N(CH3)2 transfer from Al(N(CH3)2)3F* to the Al-terminated RuAl(100) surface to give Al(N(CH3)2)2F* and N(CH3)2* by RPBE//rev-vdW-DF2 (remark: this method puts whole depositions too far uphill) -> energy change of the surface reaction, each species adsorbed on its own -0.66 eV
one H2 molecule on free-standing monolayer 1H-WS2 with one S vacancy in the upper face by rev-vdW-DF2 on r2SCAN+rVV10 geometries (remark: r2SCAN+rVV10 missed its lab check on the few such cases measured; one such state, which may not be the lowest) -> energy relative to the free gas (dissociated and chemisorbed) -0.24 eV